Within HISS, MoAl2Cu3 (C2) (remark: doubtful: a missing or small moment may come from starting with too little spin, or none) is found to have an electronic density of states near the Fermi level (within about 0.4 eV) of 0.363 states/eV per atom.
Within r2SCAN+D3(BJ)-ATM, a Pt dopant on a Si site in tetragonal yttrium disilicide (1 in every 20 substituted) is found to have an electronic density of states near the Fermi level (within about 0.4 eV) of 0.395 states/eV per atom.
Within r²SCAN, Ti2CrTa3C6 (C2/m) is found to have an electronic density of states near the Fermi level (within about 0.4 eV) of 0.266 states/eV per atom, a spin polarization ratio near the Fermi energy of 2.11 % and a largest atomic spin magnetic moment of 2.298 μB.
Within HSE, a neutral As vacancy in Ga4AsBi3 (P-43m) (calculated in a cell of 32 atoms) is found to have an electronic density of states near the Fermi level (within about 0.4 eV) of 0.347 states/eV per atom.
Within r²SCAN, a neutral Ni vacancy (site 1 of 3) in Y2Ni4GeAs3 (P-4m2) (calculated in a cell of 30 atoms) is found to have an electronic density of states near the Fermi level (within about 0.4 eV) of 0.463 states/eV per atom.
Within GGA-PBEsol, a Zn dopant on a Ga site in VFe6Ga (P4/mmm) (1 in every 4 substituted) (remark: doubtful) is found to have an electronic density of states near the Fermi level (within about 0.4 eV) of 0.867 states/eV per atom, a spin polarization ratio near the Fermi energy of -13.25 %, a net spin magnetization integrated over the cell of 41.87 μB and a largest atomic spin magnetic moment of 2.395 μB.
A W dopant on a Mo site in ZrMo2B4 (C2/m) (1 in every 10 substituted) was studied in rev-vdW-DF2, where its electronic density of states near the Fermi level (within about 0.4 eV) equals 0.363 states/eV per atom.
Within GGA-PBEsol, the neutral Ti self-interstitial in Ti4N (Pm-3m) (calculated in a cell of 35 atoms) is found to have an electronic density of states near the Fermi level (within about 0.4 eV) of 0.960 states/eV per atom.
Within LDA, a Sr dopant on a Ta site in ditantalum nitride (P-31m) (1 in every 18 substituted) is found to have an electronic density of states near the Fermi level (within about 0.4 eV) of 0.338 states/eV per atom.
A neutral V vacancy in SrVNiAs2 (I-4m2) (25-atom cell) was studied in r²SCAN, where its electronic density of states near the Fermi level (within about 0.4 eV) equals 0.489 states/eV per atom, its spin polarization ratio near the Fermi energy equals 4.17 %, its net spin magnetization integrated over the cell equals 3.584 μB and its largest atomic spin magnetic moment equals 1.185 μB.
Within r²SCAN, a Co dopant on a Rh site (9-fold site) in Rh2Al5 (P63/mmc) (1 in every 8 substituted) is found to have an electronic density of states near the Fermi level (within about 0.4 eV) of 0.169 states/eV per atom.
Within GGA-PBEsol, Au substituting for Ni (next to 9 Ni and 3 Pt) in Pt3Ni5 (C2/m) (1 in 15) is found to have an electronic density of states near the Fermi level (within about 0.4 eV) of 1.476 states/eV per atom, a spin polarization ratio near the Fermi energy of -49.77 %, a net spin magnetization integrated over the cell of 11.93 μB and a largest atomic spin magnetic moment of 0.777 μB.